Calculated properties

Crystal & Space group & Functional & Computed bandgap [eV] \\
\hline
LiCs$_2$PS$_4$ & Fddd & DD-r2SCANH with spin-orbit coupling & 5.2 \\